According to LDA, Sr4Ca4Si3Ge [I4mm] (remark: doubtful: it includes the strain energy of another functional's geometry) has a ΔH_mix relative to SrCaGe (P4/nmm) and SrCaSi (P4/nmm) of 0.063 meV/atom.